Within rev-vdW-DF2//r2SCAN+rVV10, the ligand transfer F* + SOCl2 → Cl* + SOFCl, which hands Cl to a top Zr atom (originally bonded to 6 F) on β-ZrF4 (100) facet (lateral cell area of 1.54 nm²) (remark: not checked against measurements) is found to have an adsorption energy before reaction (negative if bound) of -0.77 eV, a reaction energy (from the separated reactants to the separated products) of 0.29 eV, a reaction energy (from the separated reactants to the adsorbed products, before desorption) of 0.01 eV and a desorption energy of the gaseous product of 0.28 eV. Within RPBE//r2SCAN+rVV10, the etch step (*N)2(*NH)Si(OCH3) + HCl(g) → (*N)2(*NH)SiCl + CH3OH(g) (HCl replacing OCH3) on β-Si3N4(0001) with NH2 and NH coverages of 6.0 and 6.0 nm⁻² (periodic slab with a lateral area of 1.50 nm²) (remark: not checked against measurements; a proton is already shared or passed in the adsorbed state) is found to have an adsorption energy before reaction (negative if bound) of -0.57 eV. The etch step (*Si)2(*SiCl)CCl + HCl(g) → (*Si)2CHCl + *SiCl2 (HCl breaking the C-Si dimer bond; C in place of the reacting Si atom) on Si(100)-(2×1), with one Cl on each dimer atom (1.18 nm² cell) was studied in rev-vdW-DF2//r2SCAN+rVV10 (remark: not checked against measurements), where its adsorption energy before reaction (negative if bound) equals -0.14 eV and its reaction energy (from the separated reactants to the product) equals -1.26 eV. Within HSE06-D3(BJ)//r2SCAN+rVV10, the reaction O-H* + Ti(OMe)4 → O-Ti(OMe)3* + MeOH (first ligand exchange) on hydroxylated α-Al2O3(0001), with 15.3 bridging OH per nm² (1.37 nm² cell) (remark: not checked against measurements) is found to have an adsorption energy before reaction (negative if bound) of -1.44 eV, a reaction energy (from the separated reactants to the separated products) of -0.92 eV, a reaction energy (from the separated reactants to the separated products, at the best site found) of -1.29 eV, a reaction energy (from the separated reactants to the adsorbed products, before desorption) of -1.69 eV and a desorption energy of the gaseous product of 0.76 eV. Within r2SCAN+rVV10, the etch step (*O)2SiF2 + H2O(g) → (*O)SiF2(OH) + *OH (H2O breaking the Si-O back bond; once the site has reacted with 1 HF) on α-quartz SiO2(10-10) surface with 7.6 vicinal Si-OH groups per nm² (periodic slab with a lateral area of 1.31 nm²) (remark: not checked against measurements) is found to have an adsorption energy before reaction (negative if bound) of -0.77 eV and a reaction energy (from the separated reactants to the product) of -0.47 eV. Within HSE06-D3(BJ)//r2SCAN+rVV10 with a ωB97M-V cluster correction, the reaction SiH2Cl2(g) → SiH2Cl* + Cl* (dissociative adsorption; SiH2Cl goes to the Ge atom and Cl to the Sn atom) at neighbouring atoms of two dimers in one row (bare Ge and bare Sn) on 2×1-reconstructed Ge(001), otherwise H-terminated (2.56 nm² slab cell) (remark: not checked against measurements) is found to have an adsorption energy before reaction (negative if bound) of -0.67 eV and a reaction energy (from the separated reactants to the product) of -1.84 eV. Within r2SCAN+rVV10, the etch step (*Si)GeF3 + HF(g) → *SiH + GeF4(g) (HF breaking the last Ge-Si back bond; once the site has reacted with 2 F2) on Si0.5Ge0.5(100)-(2×1), with one F on each dimer atom (at the Ge that starts bonded to F at 1.70, F at 1.76, F at 1.76, F at 2.27 and Si at 2.37 Å, whose 2.37 Å bond breaks, 1.22 nm² cell) (remark: not checked against measurements; one random arrangement of the alloy) is found to have an adsorption energy before reaction (negative if bound) of -0.41 eV. Within rev-vdW-DF2//r2SCAN+rVV10, the etch step (*Ge)(*GeF)2GeF + NH3(g) → (*Ge)(*GeF)2Ge(NH2) + HF(g) (NH3 replacing F) on F-terminated Ge(110) with one F per top-layer Ge atom (lateral cell area of 1.36 nm²) (remark: not checked against measurements) is found to have an adsorption energy before reaction (negative if bound) of -0.92 eV, a reaction energy (from the separated reactants to the separated products) of 0.15 eV, a reaction energy (from the separated reactants to the separated products, at the best site found) of 0.05 eV, a reaction energy (from the separated reactants to the adsorbed products, before desorption) of -0.26 eV and a desorption energy of the gaseous product of 0.41 eV. The reaction N2H4(g) → N2H3* + H* (dissociative adsorption; N2H3 goes to the In rest atom and H to the In adatom) at an adatom and the nearest rest atom (bare In and bare In) on clean (2×2)-reconstructed InN(0001) with indium adatoms (1.30 nm² slab cell) was studied in rev-vdW-DF2//r2SCAN+rVV10 (remark: not checked against measurements; a structure isn't fully relaxed; its electronic state is in doubt; the surface has already gained unpaired spins), where its adsorption energy before reaction (negative if bound) equals -1.51 eV. Within r2SCAN+rVV10, the etch step CH2F2(g) → CH2F (on 1 P) + F (on 1 In) (CH2F2 breaking its C-F bond) on pristine InP(110) surface (lateral cell area of 1.47 nm²) (remark: not checked against measurements) is found to have an adsorption energy before reaction (negative if bound) of -0.42 eV and a reaction energy (from the separated reactants to the product) of -1.10 eV. Within HSE06-D3(BJ)//r2SCAN+rVV10, the ligand transfer F* + Al(C2H5)3 → C2H5* + AlF(C2H5)2, which hands C2H5 to a top Hf atom (originally bonded to 6 F) on (100) surface of HfF4 (lateral cell area of 1.52 nm²) (remark: not checked against measurements) is found to have an adsorption energy before reaction (negative if bound) of -1.64 eV, a reaction energy (from the separated reactants to the separated products) of 0.07 eV, a reaction energy (from the separated reactants to the adsorbed products, before desorption) of -1.87 eV, a desorption energy of the gaseous product of 1.95 eV and a reaction energy (from the separated reactants to the separated products, in the surface's lowest form found) of -0.04 eV. Within r2SCAN+rVV10, the ligand transfer F* + GeCl4 → Cl* + GeFCl3, which hands Cl to a top Ga atom (originally bonded to 5 F) on fivefold-coordinated site on GaF3(01-12) (lateral cell area of 2.01 nm²) (remark: not checked against measurements) is found to have an adsorption energy before reaction (negative if bound) of -0.81 eV and a reaction energy (from the separated reactants to the adsorbed products, before desorption) of -0.83 eV. The reaction H2(g) + Cl* → H* + HCl(g) (exchange with a surface group; the molecule's H atom bonds to the surface group's Cl atom, and the rest of the molecule stays on the surface) at a surface Al atom on otherwise clean AlN(11-20) (a neighbouring N bears H, 1.07 nm² cell) was studied in HSE06-D3(BJ)//r2SCAN+rVV10 (remark: not checked against measurements), where its adsorption energy before reaction (negative if bound) equals -0.35 eV and its reaction energy (from the separated reactants to the separated products) equals 1.88 eV. The reaction OH* + aniline → NHPh* + H2O (surface group's replacement) on amorphous InGaZnO4 with 6.9 OH per nm² (1.16 nm² cell) was studied in rev-vdW-DF2//r2SCAN+rVV10 (remark: not checked against measurements; one patch of a glass that a learned potential made), where its adsorption energy before reaction (negative if bound) equals -1.04 eV, its reaction energy (from the separated reactants to the separated products, at the best site found) equals -0.28 eV and its reaction energy (from the separated reactants to the adsorbed products, before desorption) equals -0.60 eV. The reaction ZnEt2 → ZnEt* + Et* (dissociative adsorption) on pristine MgO(100) surface (1.41 nm² slab cell) was studied in rev-vdW-DF2//r2SCAN+rVV10 (remark: not checked against measurements), where its adsorption energy before reaction (negative if bound) equals -0.62 eV. The reaction MoF6 → MoF5* + F* (dissociative adsorption) on Cu(111) clean surface (0.88 nm² slab cell) was studied in r2SCAN+rVV10 (remark: not checked against measurements), where its adsorption energy before reaction (negative if bound) equals -1.55 eV. Within HSE06-D3(BJ)//r2SCAN+rVV10, the reaction O-Ti(OiPr)3* + H2O → O-Ti(OH)(OiPr)2* + iPrOH (co-reactant's ligand exchange; following O-H* + Ti(OiPr)4 → O-Ti(OiPr)3* + iPrOH; the grafted Ti is bonded to two O of the surface) on hydroxylated monoclinic ZrO2(-111), with 4.5 bridging OH per nm² (periodic cell with a 1.33 nm² cross section) (remark: not checked against measurements) is found to have an adsorption energy before reaction (negative if bound) of -0.59 eV, a reaction energy (from the separated reactants to the separated products) of 0.31 eV, a reaction energy (from the separated reactants to the separated products, at the best site found) of 0.24 eV, a reaction energy (from the separated reactants to the adsorbed products, before desorption) of 0.15 eV and a desorption energy of the gaseous product of 0.16 eV. The etch step *TiCl + HCl(g) → *TiCl-Cl + H (on 1 O) (HCl splitting its H-Cl bond; once the site has reacted with 1 HCl) on TiO2 (rutile, P4₂/mnm, clean (110) surface) (lateral cell area of 1.15 nm²) was studied in rev-vdW-DF2//r2SCAN+rVV10 (remark: not checked against measurements; sensitive to the slab's thickness), where its adsorption energy before reaction (negative if bound) equals -0.58 eV. Within rev-vdW-DF2//r2SCAN+rVV10, the reaction O-AlCl2* + H2O → O-AlCl(OH)* + HCl (co-reactant's ligand exchange; following O-H* + AlCl3 → O-AlCl2* + HCl; the grafted Al is bonded to one O and one OH of the surface) on La2O3 (0001) (hexagonal, hydroxylated, 10.0 OH/nm²) (1.20 nm² slab cell) (remark: not checked against measurements) is found to have an adsorption energy before reaction (negative if bound) of -0.77 eV. Within r2SCAN+rVV10, the reaction Cl(g) + H* → HCl(g) (abstraction by a radical) at a surface C atom on H-covered diamond (111) surface (0.88 nm² slab cell) (remark: not checked against measurements) is found to have an adsorption energy before reaction (negative if bound) of -1.23 eV and a reaction energy (from the separated reactants to the separated products) of -0.21 eV. The ligand transfer O* + SOBr2 → O-SOBr* + Br*, which hands Br to a top In atom (originally bonded to 5 O) on clean In2O3(111) surface of the bixbyite phase (lateral cell area of 1.78 nm²) was studied in RPBE//r2SCAN+rVV10 (remark: not checked against measurements), where its adsorption energy before reaction (negative if bound) equals -0.01 eV and its reaction energy (from the separated reactants to the product) equals -0.18 eV. The reaction O-H* + Ta(NMe2)5 → O-Ta(NMe2)4* + HNMe2 (first ligand exchange) on hydroxylated wz-ZnO(10-10) surface bearing 3.0 terminal and 3.0 bridging OH plus 3.0 H2O per nm² (1.34 nm² slab cell) was studied in HSE06-D3(BJ)//r2SCAN+rVV10 (remark: not checked against measurements), where its adsorption energy before reaction (negative if bound) equals -0.97 eV, its reaction energy (from the separated reactants to the separated products) equals -0.44 eV, its reaction energy (from the separated reactants to the separated products, at the best site found) equals -1.63 eV, its reaction energy (from the separated reactants to the adsorbed products, before desorption) equals -1.19 eV and its desorption energy of the gaseous product equals 0.75 eV.